| formula | symmetry | theory | enthalpy of formation [eV per atom] |
|---|---|---|---|
| P₄Si₃ | Fd3̄m, No. 227 | r²SCAN | -0.01 |